DFT results

a-As–Te (33 at.% As and 67 at.% Te) by r2SCAN+rVV10 (remark: a learned potential made the glass; its conductivities tend to be high) → Cahill-Pohl minimum thermal conductivity at 300 K 0.23 W/(m K), high-temperature limit of the Cahill-Pohl minimum thermal conductivity 0.23 W/(m K), longitudinal acoustic velocity 2.11 km/s, transverse acoustic velocity 1.13 km/s
a-Sn-In-Zn-O (cation ratio Sn:In:Zn = 42:37:21) by r2SCAN+rVV10 (remark: a learned potential made the glass) → Cahill-Pohl minimum thermal conductivity at 300 K 0.93 W/(m K), high-temperature limit of the Cahill-Pohl minimum thermal conductivity 1.0 W/(m K), longitudinal acoustic velocity 5.13 km/s, transverse acoustic velocity 2.54 km/s
a-SnAlSiInO$_x$ (Sn:Al:Si:In = 44:30:14:12) by r2SCAN+rVV10 (remark: a learned potential made the glass) → Cahill-Pohl minimum thermal conductivity at 300 K 1.1 W/(m K), high-temperature limit of the Cahill-Pohl minimum thermal conductivity 1.2 W/(m K), longitudinal acoustic velocity 5.74 km/s, transverse acoustic velocity 3.00 km/s
a-Sn–Se (8 at.% Sn and 92 at.% Se) by r2SCAN+rVV10 (remark: a learned potential made the glass; its conductivities tend to be high) → Cahill-Pohl minimum thermal conductivity at 300 K 0.23 W/(m K), high-temperature limit of the Cahill-Pohl minimum thermal conductivity 0.24 W/(m K), longitudinal acoustic velocity 2.03 km/s, transverse acoustic velocity 1.09 km/s
a-(Hf$_{0.62}$Zr$_{0.38}$)O$_2$ by r2SCAN+rVV10 (remark: a learned potential made the glass) → Cahill-Pohl minimum thermal conductivity at 300 K 0.95 W/(m K), high-temperature limit of the Cahill-Pohl minimum thermal conductivity 1.1 W/(m K), longitudinal acoustic velocity 5.04 km/s, transverse acoustic velocity 2.61 km/s
amorphous Ta55Al25La13Si7 oxide by r2SCAN+rVV10 (remark: a learned potential made the glass) → Cahill-Pohl minimum thermal conductivity at 300 K 0.84 W/(m K), high-temperature limit of the Cahill-Pohl minimum thermal conductivity 0.91 W/(m K), longitudinal acoustic velocity 4.41 km/s, transverse acoustic velocity 2.42 km/s
a-HfAlSiO$_x$ (Hf:Al:Si = 36:33:31) by r2SCAN+rVV10 (remark: a learned potential made the glass) → Cahill-Pohl minimum thermal conductivity at 300 K 1.0 W/(m K), high-temperature limit of the Cahill-Pohl minimum thermal conductivity 1.1 W/(m K), longitudinal acoustic velocity 5.29 km/s, transverse acoustic velocity 2.85 km/s
a-Sb–Se–S (30 at.% Sb, 41 at.% Se and 29 at.% S) by r2SCAN+rVV10 (remark: a learned potential made the glass; its conductivities tend to be high) → Cahill-Pohl minimum thermal conductivity at 300 K 0.29 W/(m K), high-temperature limit of the Cahill-Pohl minimum thermal conductivity 0.29 W/(m K), longitudinal acoustic velocity 2.35 km/s, transverse acoustic velocity 1.28 km/s
a-Al-Ca-O-N (cation ratio Al:Ca = 80:20, N/(N+O) = 0.05) by r2SCAN+rVV10 (remark: a learned potential made the glass) → Cahill-Pohl minimum thermal conductivity at 300 K 1.3 W/(m K), high-temperature limit of the Cahill-Pohl minimum thermal conductivity 1.6 W/(m K), longitudinal acoustic velocity 7.14 km/s, transverse acoustic velocity 3.94 km/s
amorphous Ge15Te46Se39 by r2SCAN+rVV10 (remark: a learned potential made the glass; its conductivities tend to be high) → Cahill-Pohl minimum thermal conductivity at 300 K 0.23 W/(m K), high-temperature limit of the Cahill-Pohl minimum thermal conductivity 0.24 W/(m K), longitudinal acoustic velocity 2.13 km/s, transverse acoustic velocity 1.15 km/s
a-HfLaO$_x$ (Hf:La = 59:41) by r2SCAN+rVV10 (remark: a learned potential made the glass) → Cahill-Pohl minimum thermal conductivity at 300 K 0.79 W/(m K), high-temperature limit of the Cahill-Pohl minimum thermal conductivity 0.85 W/(m K), longitudinal acoustic velocity 4.43 km/s, transverse acoustic velocity 2.27 km/s
a-Si-O-N (N/(N+O) = 0.23) by r2SCAN+rVV10 (remark: a learned potential made the glass; the cells have voids) → Cahill-Pohl minimum thermal conductivity at 300 K 1.2 W/(m K), high-temperature limit of the Cahill-Pohl minimum thermal conductivity 1.5 W/(m K), longitudinal acoustic velocity 7.16 km/s, transverse acoustic velocity 4.16 km/s
a-Si$_{0.345}$B$_{0.5}$N$_{0.155}$:H (16 at.% H, density 2.162 g/cm³) by r2SCAN+rVV10 (remark: a learned potential made the glass) → Cahill-Pohl minimum thermal conductivity at 300 K 1.5 W/(m K), high-temperature limit of the Cahill-Pohl minimum thermal conductivity 2.1 W/(m K), longitudinal acoustic velocity 8.79 km/s, transverse acoustic velocity 5.20 km/s
amorphous hafnium magnesium lanthanum oxide (Mg/(Hf+Mg+La) = 0.1, La/(Hf+Mg+La) = 0.08) by r2SCAN+rVV10 (remark: a learned potential made the glass) → Cahill-Pohl minimum thermal conductivity at 300 K 0.92 W/(m K), high-temperature limit of the Cahill-Pohl minimum thermal conductivity 1.0 W/(m K), longitudinal acoustic velocity 4.81 km/s, transverse acoustic velocity 2.50 km/s
amorphous titanium lead oxide (Pb/(Ti+Pb) = 0.15) by r2SCAN+rVV10 (remark: a learned potential made the glass) → Cahill-Pohl minimum thermal conductivity at 300 K 1.0 W/(m K), high-temperature limit of the Cahill-Pohl minimum thermal conductivity 1.2 W/(m K), longitudinal acoustic velocity 5.42 km/s, transverse acoustic velocity 2.78 km/s
amorphous Ta82Si18 oxide by r2SCAN+rVV10 (remark: a learned potential made the glass) → Cahill-Pohl minimum thermal conductivity at 300 K 0.73 W/(m K), high-temperature limit of the Cahill-Pohl minimum thermal conductivity 0.77 W/(m K), longitudinal acoustic velocity 3.88 km/s, transverse acoustic velocity 2.18 km/s
a-Hf-Si-O-N (cation ratio Hf:Si = 62:38, N/(N+O) = 0.5) by r2SCAN+rVV10 (remark: a learned potential made the glass) → Cahill-Pohl minimum thermal conductivity at 300 K 0.97 W/(m K), high-temperature limit of the Cahill-Pohl minimum thermal conductivity 1.1 W/(m K), longitudinal acoustic velocity 5.17 km/s, transverse acoustic velocity 2.74 km/s
a-SiLaBO$_x$ (Si:La:B = 61:30:9) by r2SCAN+rVV10 (remark: a learned potential made the glass) → Cahill-Pohl minimum thermal conductivity at 300 K 0.87 W/(m K), high-temperature limit of the Cahill-Pohl minimum thermal conductivity 0.96 W/(m K), longitudinal acoustic velocity 4.79 km/s, transverse acoustic velocity 2.64 km/s
a-C:H (42 at.% H, density 2.461 g/cm³) by r2SCAN+rVV10 (remark: a learned potential made the glass; the glass is under strong stress) → Cahill-Pohl minimum thermal conductivity at 300 K 2.1 W/(m K), high-temperature limit of the Cahill-Pohl minimum thermal conductivity 5.6 W/(m K), longitudinal acoustic velocity 13.7 km/s, transverse acoustic velocity 7.82 km/s
a-SiLaO$_x$ (Si:La = 72:28) by r2SCAN+rVV10 (remark: a learned potential made the glass) → Cahill-Pohl minimum thermal conductivity at 300 K 0.87 W/(m K), high-temperature limit of the Cahill-Pohl minimum thermal conductivity 0.95 W/(m K), longitudinal acoustic velocity 4.76 km/s, transverse acoustic velocity 2.71 km/s
a-TiAlLaO$_x$ (Ti:Al:La = 63:20:17) by r2SCAN+rVV10 (remark: a learned potential made the glass) → Cahill-Pohl minimum thermal conductivity at 300 K 1.2 W/(m K), high-temperature limit of the Cahill-Pohl minimum thermal conductivity 1.4 W/(m K), longitudinal acoustic velocity 6.40 km/s, transverse acoustic velocity 3.30 km/s
a-AlSiTiLaO$_x$ (Al:Si:Ti:La = 58:25:11:6) by r2SCAN+rVV10 (remark: a learned potential made the glass) → Cahill-Pohl minimum thermal conductivity at 300 K 1.2 W/(m K), high-temperature limit of the Cahill-Pohl minimum thermal conductivity 1.5 W/(m K), longitudinal acoustic velocity 6.80 km/s, transverse acoustic velocity 3.68 km/s
a-NbSiTeO$_x$ (Nb:Si:Te = 35:7:58) by r2SCAN+rVV10 (remark: a learned potential made the glass) → Cahill-Pohl minimum thermal conductivity at 300 K 0.67 W/(m K), high-temperature limit of the Cahill-Pohl minimum thermal conductivity 0.71 W/(m K), longitudinal acoustic velocity 3.64 km/s, transverse acoustic velocity 2.08 km/s
a-ZrHfYTiO$_x$ (Zr:Hf:Y:Ti = 47:29:19:5) by r2SCAN+rVV10 (remark: a learned potential made the glass) → Cahill-Pohl minimum thermal conductivity at 300 K 1.0 W/(m K), high-temperature limit of the Cahill-Pohl minimum thermal conductivity 1.2 W/(m K), longitudinal acoustic velocity 5.59 km/s, transverse acoustic velocity 2.84 km/s
a-ZrMgO$_x$ (Zr:Mg = 60:40) by r2SCAN+rVV10 (remark: a learned potential made the glass) → Cahill-Pohl minimum thermal conductivity at 300 K 1.2 W/(m K), high-temperature limit of the Cahill-Pohl minimum thermal conductivity 1.4 W/(m K), longitudinal acoustic velocity 6.36 km/s, transverse acoustic velocity 3.32 km/s
a-Ge–Te–S (13 at.% Ge, 52 at.% Te and 35 at.% S) by r2SCAN+rVV10 (remark: a learned potential made the glass; its conductivities tend to be high) → Cahill-Pohl minimum thermal conductivity at 300 K 0.26 W/(m K), high-temperature limit of the Cahill-Pohl minimum thermal conductivity 0.27 W/(m K), longitudinal acoustic velocity 2.32 km/s, transverse acoustic velocity 1.25 km/s
amorphous Ti30Nb26Ta24Hf20 oxide by r2SCAN+rVV10 (remark: a learned potential made the glass) → Cahill-Pohl minimum thermal conductivity at 300 K 0.88 W/(m K), high-temperature limit of the Cahill-Pohl minimum thermal conductivity 0.97 W/(m K), longitudinal acoustic velocity 4.71 km/s, transverse acoustic velocity 2.52 km/s
a-Ge–Te–Se (35 at.% Ge, 50 at.% Te and 15 at.% Se) by r2SCAN+rVV10 (remark: a learned potential made the glass; its conductivities tend to be high) → Cahill-Pohl minimum thermal conductivity at 300 K 0.27 W/(m K), high-temperature limit of the Cahill-Pohl minimum thermal conductivity 0.27 W/(m K), longitudinal acoustic velocity 2.37 km/s, transverse acoustic velocity 1.31 km/s
a-LaSrZrHfO$_x$ (La:Sr:Zr:Hf = 40:35:17:8) by r2SCAN+rVV10 (remark: a learned potential made the glass) → Cahill-Pohl minimum thermal conductivity at 300 K 0.71 W/(m K), high-temperature limit of the Cahill-Pohl minimum thermal conductivity 0.76 W/(m K), longitudinal acoustic velocity 4.44 km/s, transverse acoustic velocity 2.24 km/s
amorphous HfAl2O5 by r2SCAN+rVV10 (remark: a learned potential made the glass) → Cahill-Pohl minimum thermal conductivity at 300 K 1.2 W/(m K), high-temperature limit of the Cahill-Pohl minimum thermal conductivity 1.4 W/(m K), longitudinal acoustic velocity 5.96 km/s, transverse acoustic velocity 3.20 km/s
amorphous Ge27As20Te53 by r2SCAN+rVV10 (remark: a learned potential made the glass; its conductivities tend to be high) → Cahill-Pohl minimum thermal conductivity at 300 K 0.27 W/(m K), high-temperature limit of the Cahill-Pohl minimum thermal conductivity 0.27 W/(m K), longitudinal acoustic velocity 2.34 km/s, transverse acoustic velocity 1.27 km/s
amorphous Al54Hf46 oxynitride with 5% N by r2SCAN+rVV10 (remark: a learned potential made the glass) → Cahill-Pohl minimum thermal conductivity at 300 K 1.1 W/(m K), high-temperature limit of the Cahill-Pohl minimum thermal conductivity 1.3 W/(m K), longitudinal acoustic velocity 5.72 km/s, transverse acoustic velocity 3.02 km/s